* o-hafnium oxide in Pca21, No. 29, Ta_Hf defect, charge 0, spin 1/2, about C1 symmetry, nucleus: O with 2 Hf at 2.04 to 2.15 Å and 1 Ta at 2.10 Å, 2.1 Å from the atom with the most spin: hybrid DFT (HSE06) (remark: the electron may be partly the host's own) isotropic ¹⁷O HFCC 3.53 MHz, ¹⁷O dipolar hyperfine coupling T (A∥ = a_iso + 2T) -2.22 MHz, eQV_zz/h at the ¹⁷O nucleus 2.31 MHz, EFG asymmetry (V_xx − V_yy)/V_zz 0.84, Voronoi atomic spin population ρ 0.025 electrons, site-projected net spin of s character (PAW sphere) -0.001 electrons
* monoclinic zirconia, Ge_Zr–Sr_Zr center, charge -1, spin 1/2, about C1 symmetry, nucleus: O with 1 Ge at 1.85 Å, 1 O at 2.12 Å, 1 Zr at 2.17 Å and 1 Sr at 2.54 Å, 2.12 Å from the atom with the most spin: DD-PBE0 on HSE06 geometries (remark: this charge is never the stable one) isotropic ¹⁷O HFCC -61.8 MHz, ¹⁷O dipolar hyperfine coupling T (A∥ = a_iso + 2T) -76.9 MHz, eQV_zz/h at the ¹⁷O nucleus 7.86 MHz, Voronoi atomic spin population ρ 0.475 electrons
* α-alumina in R-3c, No. 167, Hf_Al–V_Al center, charge +1, spin 3/2, about C1 symmetry, nucleus: O with 3 Al at 1.89 to 1.95 Å, 3.23 Å from the atom with the most spin: r²SCAN on HSE06 geometries (remark: the ground state is unsure; in a test radical the isotropic part was over 25% off the all-electron value) isotropic ¹⁷O HFCC -31.6 MHz, ¹⁷O dipolar hyperfine coupling T (A∥ = a_iso + 2T) -37.9 MHz